Ni5Zn in Cmmm was studied in DFT (r2SCAN), where its electrons per atom (filled shells, Ni 3d) equals 8.9, its band centre from the Fermi level (filled shells, Ni 3d) equals -2.07 eV, its electrons per atom (filled shells, Zn 3d) equals 10 and its band centre from the Fermi level (filled shells, Zn 3d) equals -7.35 eV.
CuSSb in Pnma, orthorhombic was studied in DFT (r2SCAN), where its elastic constant (C11) equals 110 GPa, its elastic constant (C12) equals 27.5 GPa, its elastic constant (C13) equals 52.9 GPa, its elastic constant (C22) equals 114 GPa, its elastic constant (C23) equals 48.9 GPa and its elastic constant (C33) equals 86.0 GPa.